First-principles data

We ran r2SCAN+rVV10 on the reaction C2H5S* → C2H4 + S* + H* at a full inhibitor layer of ethanethiol (bound by EtSH → C2H5S* + ½ H2; 5.0 per nm²) on bare TiN(100) (1.78 nm² cell) and found that its length of the new H-N bond in the product is 1.04 angstrom.

When the reaction [C5HF6O2]* + HfCl4 → Cl* + [C5HF6O2]HfCl3* at a full inhibitor layer of hexafluoroacetylacetone (enol) (bound by Hhfac + OH* → C5HO2F6* + H2O; 2.5 per nm²), less one molecule per cell, on a-HfO$_{2}$ with an OH site density of 6.7 sites/nm² (lateral cell area: 1.19 nm²) is calculated with optB88-vdW//r2SCAN+rVV10 (remark: not checked against measurements; a lower path may exist; one patch of a glass that a learned potential made; the reference layer relaxed to a lower form; the top may be a constrained point on the way into the layer; the top of the way in, as none of the reaction's own was located), the TS energy relative to separated reactants is -0.67 eV.

When the reaction C12H28NSi* + H2 → SiMe2(nOct)(NMe2) + H* at a full inhibitor layer of (dimethylamino)dimethyl(octyl)silane (bound by SiMe2(nOct)(NMe2) → SiC12H28N* + ½ H2; 1.3 per nm²) on pristine Cu(111) (1.48 nm² periodic slab, gas held at 10 Pa) is calculated with transition-state theory on r2SCAN+rVV10 (remark: this method missed its lab check on layers' densities and losses; crowded by its periodic images), the log10(k$_{rev}$/s⁻¹) at 250 °C is 1.3 and the log10 of the probability of reaction per gas-surface collision at 250 °C is -5.7.

When dicarbonyl(methylcyclopentadienyl)(nitrosyl)molybdenum adsorbed on a full inhibitor layer of bis(dimethylamino)dimethylsilane (bound by SiMe2(NMe2)2 + H* → SiC4H12N* + C2H7N; 2.1 per nm²), less one molecule per cell, on a-SiO$_{2}$ with an OH site density of 4.1 sites/nm² (1.45 nm² periodic slab, gas held at 10 Pa) is calculated with transition-state theory on optB88-vdW//r2SCAN+rVV10 (remark: not checked against measurements; one patch of a glass that a learned potential made; the reference layer relaxed to a lower form; the slab has a lower form; with estimated vibrations), the common logarithm of the fraction of sites occupied by the intact molecule at equilibrium at 250 °C, disregarding reactions is -5.1.

We ran transition-state theory on optB88-vdW//r2SCAN+rVV10 on the reaction Mo(cht)(CO)3 → C10H7MoO3* + H* (by C-H scission; Mo(cht)(CO)3 = tricarbonyl(cycloheptatriene)molybdenum) at a full inhibitor layer of butylphosphonic acid (bound by BuPO3H2 → PC4H10O3* + ½ H2; 5.4 per nm²) on pristine W(110) (1.48 nm² periodic slab, gas held at 10 Pa) (remark: not checked against measurements; a surface atom is drawn up, over an unknown barrier; from a constrained structure, not a true saddle; the final products' energy is unknown; the inhibitors move aside, over an unknown barrier; with estimated vibrations) and found that its log10(r$_{net}$ / s⁻¹) per site at 150 °C, competing reactions neglected is -106.9, its log10(r$_{net}$ / s⁻¹) per site at 250 °C, competing reactions neglected is -87.4 and its log10(r$_{net}$ / s⁻¹) per site at 350 °C, competing reactions neglected is -74.1.

We ran r2SCAN+rVV10 on the reaction [C4H10O3Si]* + Ru(tmm)(CO)3 → [C4H10O3Si]Ru(tmm)(CO)2* + CO (Ru(tmm)(CO)3 = tricarbonyl(trimethylenemethane)ruthenium) at a full inhibitor layer of butyltrihydroxysilane (bound by Si(nBu)(OH)3 → SiC4H11O3* + ½ H2; 5.1 per nm²), less one molecule per cell, on pristine Ru(0001) (lateral cell area: 1.57 nm²) (remark: the reference layer relaxed to a lower form) and found that its reacting Ru-O distance at the transition state is 2.22 angstrom and its reacting Ru-C distance at the transition state is 2.90 angstrom.